Task: estimate the rev-vdW-DF2 result for the band of the Si-O stretch of OH bonded to Si (mixed with the motion of the slab's own bonds; bend of OH bonded to Si; the lower in wavenumber of 2 such; 2 modes per cell) at the reacting site after the step O-Hf(C5H5)2Cl* + H2O → O-Hf(C5H5)2(OH)* + HCl (earlier: HfCp2Cl2 binds at O-H and loses Cl as HCl) on α-cristobalite SiO2(101) with 4.9 single silanols per nm² (1.6 nm² cell) (remark: not checked against measurements; the product may have lower forms).
Answer: infrared intensity (per cell, field normal to the surface) 91 km/mol

Task: estimate the DFT-HSE06 result for a normal near-interface Si-Si bond with F introduced at the site in model 2 of the SiO₂/Si(001) stack (1.9 Å into the Si from interface 1) (remark: one site in one model; a metastable level; the passivant doesn't stay bonded at the defect; the defect moves or rebonds away from this site; its rebonding leaves an atom further out short of a bond; this method missed its lab check).
Answer: transition level above valence band of Si (0/-1) 0.84 eV

Task: estimate the DFT-r2SCAN result for Ti_Ga at the Ga core of the 90° Shockley partial dislocation in cubic GaAs in F4̄3m (Burgers vector 1/6⟨112⟩, line along ⟨110⟩, glide plane (111), core structure: glide set, with the double-period reconstruction, one defect per 16.0 Å of line) (remark: this method missed its lab check in Si).
Answer: binding energy to the dislocation (positive if they attract, Fermi level 0.21 eV above the valence band) 0.61 eV and binding energy to the dislocation (positive if they attract, Fermi level 0.82 eV above the valence band) 0.48 eV

Q: What does r2SCAN+rVV10 on rescaled r2SCAN geometries give for O bound to the Si vacancy in orthorhombic ZrSi₂ in Cmcm (the lowest of the inequivalent Si sites, O next to 1 Si and 2 Zr, including the vacancy's formation, O taken from H2O with release of H2, removed Si referred to the pure element) (remark: not checked against measurements)?
A: The solution energy (without zero-point energy) is 0.77 eV and the solution energy (with zero-point energy from r2SCAN) is 0.54 eV.

Task: estimate the ωB97M-V/SMD//B3LYP-D4 result for the aqueous oxidation of the Si-Ge bond of Si(OH)-Ge at a corner of a ten-atom cage cut from silicon and capped with H, as on a (111) face, with Si elsewhere (a cluster model of SiGe) by H2O2 (3 further explicit waters, etchant at 1 mol/L, multistep oxidation) (remark: this method missed its lab check; ωB97M-V's barriers for Ge and SiGe are far above those from measured etch rates).
Answer: gas-phase electronic part of the Gibbs energy barrier at 25 °C -11.5 kJ/mol, continuum solvation part of the Gibbs energy barrier at 25 °C 49.9 kJ/mol, zero-point part of the Gibbs energy barrier at 25 °C -0.8 kJ/mol, thermal enthalpy part of the Gibbs energy barrier at 25 °C 0.9 kJ/mol and entropic (-TΔS) part of the Gibbs energy barrier at 25 °C 53.9 kJ/mol

Task: estimate the r2SCAN ΔSCF on r2SCAN+rVV10 geometries result for an O atom (in C5H7O2; bonded to C, and to 3 La of the surface) of reacted acetylacetone (enol) (split into C5H7O2 (on La) and H (on O)) on hexagonal La₂O₃ with a bare (0001) surface (coverage 0.83 per nm²) (remark: not checked against measurements; other products may be lower; a little less sure, as it converged slowly).
Answer: core-level O 1s binding-energy shift (relative to O bonded to C in gaseous Hacac) -1.07 eV and final-state (screening) part of the O 1s shift (relative to O bonded to C in gaseous Hacac) -1.45 eV

Q: What does LAK on r2SCAN+rVV10 geometries give for 2H-MoTe₂:Ta (P63/mmc, [Ta] = 5.4×10²⁰ cm⁻³, 4.17% of Mo sites) (bulk layered crystal, periodic array of neutral dopants, at the undoped r2SCAN+rVV10 lattice, no spin-orbit coupling) (remark: not checked against measurements)?
A: The band velocity relative to the undoped band's (corrected for the array's band folding, at the Fermi surface) is 0.89, the spectral weight kept by the unfolded band (at the Fermi surface) is 71 %, the share of the band on Ta (at the Fermi surface) is 5.0 % and the share of the band on the replaced atom before doping (at the Fermi surface) is 2.9 %.

Q: What does harmonic transition-state theory on rev-vdW-DF2 give for BH₂N(C(CH₃)(NCH₃))(CH₃)* → BHN(C(CH₃)(NCH₃))(CH₃)* + H* on the Co(0001) surface (remark: this method missed its lab check on barriers; a lower, chelated state may have been missed)?
A: The log10 of the forward rate constant in s⁻¹ (200 °C) is 11.2, the log10 of the forward rate constant in s⁻¹ (300 °C) is 11.5 and the log10 of the forward rate constant in s⁻¹ (400 °C) is 11.8.

Task: estimate the r2SCAN molecular dynamics result for the recoil ejection of H from the surface of 4H-SiC(0001) with each top-layer Si atom saturated by one H (kick along the outward normal to the H atom, which has 1 H-Si bond to the surface and is outermost, 0.98 nm² cell at 0 K, one trajectory after a recoil of 4.075 eV).
Answer: gain in potential energy (at 2.04 fs) 1.20 eV, gain in potential energy (at 4.68 fs) 2.68 eV, gain in potential energy (at 8.7 fs) 3.46 eV and gain in potential energy (at 13.47 fs) 3.73 eV

Task: estimate the DFT-HSE06 result for a Cu–In defect pair (Cu_Zn–In_Zn) in ZnO (charge +1, spin 1/2, about C1 symmetry, nucleus: O with 1 Cu at 1.91 Å and 3 Zn at 1.96 to 1.99 Å, 1.91 Å from the atom with the most spin).
Answer: net p spin on the atom (in its PAW sphere) 0.042 electrons

Task: estimate the DFT-r2SCAN result for substitutional Os on the Ti site (Os_Ti) in rutile TiO₂ in P4₂/mnm (net spin 2 μB at charge 0 and 1 μB at charge -1) (remark: depends on the cell's size).
Answer: mass-weighted displacement ΔQ between the charge states (0/-1) 1.65 amu^½ Å and largest displacement of an atom between the charge states (0/-1) 0.08 Å

Task: estimate the DFT-r2SCAN result for an In atom (bonded to 5 O; 3.62 Å from the defect) at interstitial H (charge +1; as a hydroxyl; nearest metals Ga at 2.4 Å, In at 2.6 Å, In at 2.7 Å, In at 2.8 Å and In at 3.1 Å) in amorphous indium gallium oxide with an atomic In:Ga ratio of 3:1 (remark: such values missed their lab check, which had only other elements; a learned potential made the glass).
Answer: quadrupole coupling C_Q of ¹¹⁵In 302 MHz and field-gradient asymmetry η 0.60

Q: What does RPBE//rev-vdW-DF2 give for AlH3(N(CH3)3) adsorbed on Al/Rh-terminated RhAl(110) precovered with 11.9 F per nm² (1.01 nm² cell) (remark: the same calculation in rev-vdW-DF2 missed its lab check on clean surfaces; the surface itself rearranges; the layer rearranges into a lower form than its reference; an adsorbed state may be short-lived; it may split as it lands; the layer has a lower arrangement that the search missed; may include a further rebuilding of the surface)?
A: The adsorption energy (negative if bound) is -3.04 eV.

Q: What does r2SCAN+rVV10 give for ZnO (wurtzite), Ca content 16.7% of cation sites (stress-free, one quasi-random Zn40Ca8O48 cell, uniform polarization reversal through the layered hexagonal structure)?
A: The mean travel of the anions relative to the cations is 1.164 Å and the effective charge of an anion over its travel is -2.02 e.

Task: estimate the r2SCAN+rVV10 result for the etch step COF2(g) → COF (on 1 S) + F (on 1 Zn) (COF2 breaking its C-F bond) on zb-ZnS(110), bare (1.22 nm² cell).
Answer: F-C distance at the transition state (a bond that the reaction breaks) 1.79 Å and lower bound on the transition state's imaginary frequency 129 cm-1

Task: estimate the DFT-r2SCAN result for interstitial H in amorphous In2O3 (in cells of 150 atoms) (remark: a learned potential made the glass; not checked against measurements; some of its traps are shallow in r2SCAN, and may ionise in a larger cell).
Answer: standard deviation over sites of the energy as a hydroxyl beside two trapped electrons less that as a hydride (charge -1) 0.64 eV